Computed values

Task: estimate the r2SCAN meta-GGA result for CuRh8 (I4/mmm, tetragonal).
Answer: V/N 13.6 Å3/atom

Q: What does GGA-PBEsol give for AlCaIrTi (P4/nmm, tetragonal) (remark: doubtful)?
A: The DOS within ~0.4 eV of E_F is 0.466 states/eV per atom.

Task: estimate the r2SCAN meta-GGA result for BeMgO2 (I-42d).
Answer: elastic stiffness coefficient c13 144.1 GPa, elastic stiffness coefficient c33 167.9 GPa, elastic stiffness coefficient c44 134.0 GPa, ν_VRH 0.301, longitudinal sound speed in the polycrystalline material 9.407 km s⁻¹ and polycrystalline shear wave velocity 5.022 km s⁻¹

Q: What does HSE06 hybrid DFT give for CuCd2GaSe4 (Pmn21)?
A: The calculated electronic band gap is 1.36 eV.

Task: estimate the r2SCAN meta-GGA result for Co5NbTi4 (P4/mmm, tetragonal) (at 12 GPa).
Answer: spin polarization near the Fermi level 33.17 %

Task: estimate the CHGNet 0.3.0 (machine-learned potential) result for As2La4PSb (Cmmm, orthorhombic) (ε_biax = -2.25% in the (001) plane, all other strains zero).
Answer: strain energy 13.98 meV atom⁻¹ and mean in-plane stress σ_∥ (positive = tensile) -3.509 GPa

Q: What does GAM give for Au2CdZn (P4/mmm)?
A: The DOS within ~0.2 eV of E_F is 0.254 states/eV per atom and the average Fermi velocity is 11.89 10⁵ m/s.

Q: What does GGA-PBEsol give for CdHgMgTe4Zn (Pmm2, orthorhombic) (uniaxially strained by +1% along [010])?
A: The calculated minimum vertical band gap is 0.683 eV.

Q: What does HSE06 hybrid DFT give for BMg2Pt4 (Cmmm, orthorhombic) (-2% isotropic strain within the (001) plane) (remark: doubtful: differences from other cells or methods may come from unequal k-meshes, smearings or other settings)?
A: The DOS within ~0.2 eV of E_F is 0.219 states/eV per atom.

Q: What does GGA-PBEsol give for Cu3Au-type Pt3V (at 3 GPa)?
A: The magnetic moment per atom is 0.31 μB per atom.
As measured, Pt3V (Cu3Au type, Pm-3m) at ambient pressure has a saturation moment per atom of 0.0253 μB (atomically ordered).

Q: What does r2SCAN meta-GGA give for MgPbPd4SnY (C2/m, monoclinic) (at 10 GPa)?
A: The largest Pd–ligand distance in the first coordination shell is 3.447 angstrom and the (V − V_0)/V_0 is -7.226 %.

Task: estimate the SevenNet-0 (machine-learned potential) result for AlAsInSb (P3m1, trigonal).
Answer: elastic stiffness coefficient c44 16.39 GPa, ν_VRH 0.341, Vickers hardness predicted by an empirical model 2.588 GPa, longitudinal sound speed in the polycrystalline material 3.889 km s⁻¹, polycrystalline shear wave velocity 1.910 km s⁻¹ and Debye temperature from elastic wave velocities 205.7 K

Q: What does r2SCAN meta-GGA give for Pb3SnSe4 (C2/m) (at 2 GPa)?
A: The V/N is 27.9 Å3/atom.

Task: estimate the r2SCAN meta-GGA result for ordered HgSe0.8Te0.2 (Immm, orthorhombic) (remark: doubtful).
Answer: DOS within ~0.2 eV of E_F 0.454 states/eV per atom

Task: estimate the SevenNet-0 (machine-learned potential) result for MgPbSSe (R3m, rhombohedral) (25% unlike-species pairs, R3m ordering).
Answer: arithmetic mean of the Voigt and Reuss shear moduli 23.90 GPa, Hill-averaged Young's modulus 63.04 GPa, frequency of the highest optical mode at Γ in the computed cell 288.6 cm-1, relative energy vs. R-3m ordering -0.334 meV atom⁻¹, ν_VRH 0.319 and longitudinal sound speed in the polycrystalline material 3.871 km s⁻¹

Task: estimate the r2SCAN meta-GGA result for FeMnNi3Pd3 (C2/m, monoclinic).
Answer: longitudinal sound speed in the polycrystalline material 5.551 km s⁻¹, polycrystalline shear wave velocity 2.994 km s⁻¹ and Debye temperature from elastic wave velocities 424.2 K